Calculated properties

Calculations on a free-standing 2D crystal of BiSbSeTe2 (R3m, No. 160) (3 layers) with DFT-LDA yield a calculated E_g of 0.30 eV.
With DFT (PBEsol), we obtain for the ordered Sn0.25Ge0.75 (10-10) surface (P-3m1, No. 164) (10.8 Å film, hydrogen-capped) a VBM depth below vacuum of 4.25 eV.
With r2SCAN meta-GGA, we obtain for a zirconium dopant on a titanium site in Al4TaTi (Amm2, No. 38) (25% Zr) a unit-cell parameter a of 4.002 Å, a b-axis lattice constant of 3.926 Å, a unit-cell parameter c of 12.27 Å, a mean distance between the dopant and its 12 nearest neighbours of 2.875 Å and a relative change in volume per atom of 1.806 %.
Calculations on Ta2CN (Imm2) with DFT (PBE) (remark: doubtful: it includes the strain energy of another functional's geometry) yield a ΔE_mix vs. P-6m2 TaC and P-6m2 TaN of -40.04 meV atom⁻¹.
Calculations on a sheet of Sn2SSe3 (Pm) (1 layer) with PBE+D3 (remark: doubtful) yield an electron affinity of 5.63 eV.
With MACE-MPA-0 (machine-learned potential), we obtain for neutral copper in an interstitial position in ordered Si0.5Ge2.5N4 (Pm, No. 6) (28-atom cell, from the pure elements) an energy of formation of 2.03 eV.
Calculations on Ga3PAsSb (P3m1, No. 156) with PBEsol+D3 yield a calculated E_g of 0.00 eV.
With r2SCAN meta-GGA, we obtain for the Al2NP (11-20) surface (P3m1, No. 156) (10.5 Å film) a calculated E_g of 1.39 eV.
Calculations on ordered ZnSe0.5Te0.5 (P-4m2, No. 115) with DFT (PBEsol) yield a unit-cell parameter a of 4.147 Å and a unit-cell parameter c of 5.840 Å.
With DFT (PBE), we obtain for the hexagonal LaCl3 (10-10) surface (13.2 Å film) an electron affinity of 3.89 eV.
Calculations on a neutral hafnium-on-titanium antisite defect (site 1 of 2) in Ti2WHfO8 (Cmm2, No. 35) (24-atom cell, from the pure elements) with DFT (PBEsol) (remark: doubtful) yield an energy of formation of -1.12 eV.
With HSE06 hybrid DFT, we obtain for a carbon dopant on a nitrogen site (next to 3 Al and 3 Y) in Al2ScYN4 (R-3m, No. 166) (1 in 16) (remark: doubtful) a net spin magnetic moment per cell of 0.250 Bohr magnetons and a maximum atom-resolved spin moment of 0.087 Bohr magnetons.
With r2SCAN meta-GGA, we obtain for the (100) surface of GeSc2Se2Te2 (Imm2) (8.6 Å film) an electron affinity of 4.04 eV.
With DFT (PBE), we obtain for the Mo3Ge2Si4 (001) surface (C2/m, No. 12) (12.4 Å film) a density of electronic states g(E) within roughly 0.2 eV on either side of the Fermi level of 0.473 states/eV per atom.
With HSE06@PBE, we obtain for Zn2HgCd3Se6 (P3m1, No. 156) (remark: doubtful) a calculated largest energy gap near the Fermi level of 0.913 eV.
With r2SCAN meta-GGA, we obtain for ordered Ta0.25Nb0.75N (Imm2, No. 44) a density of electronic states g(E) within roughly 0.4 eV on either side of the Fermi level of 0.172 states/eV per atom.